Calculated properties

We ran r²SCAN with HSE06's shift on amorphous Sb40Se31Te29 (remark: a learned potential made the glass; this method failed a lab check: Tauc gap, between like materials) and found that its calculated E_Tauc is 0.907 eV.
We ran DFT-r2SCAN on the Os_Si defect in amorphous Si33.33O66.67 (at.%) (arithmetic mean over sites) (remark: the same calculation in HSE06 failed its lab check; a learned potential made the glass) and found that its transition level ε(+/2+) measured from the VBM is -0.07 eV, its transition level ε(0/+) measured from the VBM is 1.98 eV, its transition level ε(-/0) measured from the VBM is 3.72 eV and its transition level ε(2-/-) measured from the VBM is 6.15 eV.
We ran r²SCAN+rVV10 on amorphous (HfO2)0.644(Al2O3)0.13(MgO)0.226 (remark: a learned potential made the glass; this method failed its lab check; its conductivities tend to be low) and found that its AF thermal conductivity at 100 K is 0.381 W/mK, its AF thermal conductivity at 150 K is 0.554 W/mK, its AF thermal conductivity at 200 K is 0.690 W/mK, its AF thermal conductivity at 250 K is 0.791 W/mK, its AF thermal conductivity at 400 K is 0.956 W/mK and its AF thermal conductivity at 500 K is 1.01 W/mK.
When amorphous (SnO2)0.603(In2O3)0.282(WO3)0.115 is calculated with r²SCAN+rVV10 (remark: a learned potential made the glass), the harmonic phonon specific heat at 500 K is 0.420 J/(g K) and the harmonic phonon specific heat at 600 K is 0.433 J/(g K).
We ran r²SCAN+rVV10 on amorphous Si67N23H10 (2.348 g/cc) (remark: a learned potential made the glass) and found that its mean Born effective charge of hydrogen is -0.57 e, its mean Born effective charge of nitrogen is -3.23 e and its mean Born effective charge of silicon is 1.19 e.
We ran r²SCAN+rVV10 on amorphous (ZrO2)0.53(SiO2)0.47 (remark: a learned potential made the glass; this method failed its lab check; its conductivities tend to be low) and found that its AF thermal conductivity at 600 K is 0.905 W/mK.
We ran r²SCAN+rVV10 on amorphous (Ta2O5)0.37(GeO2)0.356(TiO2)0.274 (remark: a learned potential made the glass) and found that its Cahill-Pohl lower limit to the thermal conductivity at 300 K is 0.81 W/mK, its high-temperature limit of the Cahill-Pohl minimum thermal conductivity is 0.87 W/mK, its compressional wave velocity is 4.22 km/s and its shear wave speed is 2.34 km/s.
We ran DFT-HSE06 on holes trapped by the film itself in amorphous La20Al20O60 (at.%) (remark: this method missed its lab check; a learned potential made the glass) and found that its standard deviation of the site distribution of vertical levels for the +1 to 0 transition, referenced to the valence band top is 0.22 eV.